crystal, space group, functional, result
Cl6 Cs2 Hg1 Sr1, Fm-3m, DFT-HSE06, computed minimum vertical gap between the valence and conduction bands 4.59 eV; computed band gap including spin-orbit coupling 4.12 eV; computed minimum vertical band gap in the presence of SOC 4.55 eV
Cd1 Mg2 O6 Os1, R3, DFT-HSE06, computed minimum vertical gap between the valence and conduction bands 0.76 eV
RbAgMn2Br8, P-3, DFT-HSE06, computed minimum vertical gap between the valence and conduction bands 0.41 eV
F6 Ni1 Rh1, P312, DFT-HSE06, computed minimum vertical gap between the valence and conduction bands 2.06 eV
Au3 Bi2 Cs1 K2, R-3m, DFT-HSE06, computed minimum vertical gap between the valence and conduction bands 1.39 eV; computed band gap including spin-orbit coupling 0.97 eV; computed minimum vertical band gap in the presence of SOC 0.97 eV
La2 O7 Tc2, Fd-3m, DFT-r2SCAN, computed minimum vertical gap between the valence and conduction bands 1.57 eV
O7 Rb2 Se3, P-1, DFT-HSE06, computed minimum vertical gap between the valence and conduction bands 5.28 eV; computed band gap including spin-orbit coupling 5.20 eV
Rb1 Sc1 Se4 Si1, P21/m, DFT-HSE06, computed minimum vertical gap between the valence and conduction bands 2.39 eV; computed band gap including spin-orbit coupling 2.29 eV
Cs3 Ge1 S3, C2/m, DFT-HSE06, computed minimum vertical gap between the valence and conduction bands 3.22 eV; computed band gap including spin-orbit coupling 3.09 eV
Cl2 F6 Np1 Rb1, Immm, DFT-HSE06, computed minimum vertical gap between the valence and conduction bands 3.53 eV
Ca1 Cl6 Th1, R-3, DFT-HSE06, computed minimum vertical gap between the valence and conduction bands 6.51 eV; computed band gap including spin-orbit coupling 6.35 eV; computed minimum vertical band gap in the presence of SOC 6.48 eV
spinel Li2NiGe3O8, -, DFT-HSE06, computed minimum vertical gap between the valence and conduction bands 4.88 eV
Cu2 F2 O4 Sr3, I4/mmm, DFT-HSE06, computed minimum vertical gap between the valence and conduction bands 3.53 eV
Co1 Se3 Y4, P2/c, DFT-r2SCAN, computed minimum vertical gap between the valence and conduction bands 0.38 eV
Ba2Ag5CmS6, C2/m, DFT-HSE06, computed minimum vertical gap between the valence and conduction bands 2.42 eV; computed band gap including spin-orbit coupling 2.25 eV
K2 S3 U1, C2/m, DFT-HSE06, computed minimum vertical gap between the valence and conduction bands 2.47 eV